DFT results

We ran r2SCAN meta-GGA on TlV2Cl8 [P-1] and found that its compression modulus is 14 GPa.

We ran DFT (PBEsol) on KTa2Se4 [Pm] and found that its magnetic moment is 0.0 μB per atom.

We ran r2SCAN meta-GGA on the (121) face of GdGaO3 [Pnma] and found that its E_surf is 1.4 J/m².

We ran r2SCAN meta-GGA on the (01-12) face of Ag3Se4Cl [R3m] (remark: may be polar) and found that its E_surf is 0.2 J/m².

We ran r2SCAN meta-GGA on Zn3BeS4 [R3m] and found that its r2SCAN-BTE κl ∥ a at room temperature is 19.30 W/mK, its lattice thermal conductivity along the b axis at room temperature (BTE, r2SCAN) is 19.30 W/mK, its lattice contribution to the c-axis thermal conductivity at room temperature from Boltzmann transport theory at the r2SCAN level is 16.86 W/mK, its phonon mean free path at 50% cumulative lattice thermal conductivity at room temperature (BTE, r2SCAN) is 157.8 nm, its isotopically pure average lattice thermal conductivity at room temperature (r2SCAN, BTE) is 19.77 W/mK and its τ_4ph⁻¹/τ_tot⁻¹ for heat-carrying modes (r2SCAN-BTE, T = 300 K) is 10.7 %.

When LiZr3In4 [P4/mmm] is calculated with r2SCAN+rVV10, the V/N is 21 Å3/atom.

We ran r2SCAN+rVV10 on W2N [P63/mmc] and found that its calculated band gap is 0.0 eV.

When the (10-11) face of Nb2Fe3Co [P63/mmc] is calculated with r2SCAN meta-GGA, the E_surf is 2.8 J/m².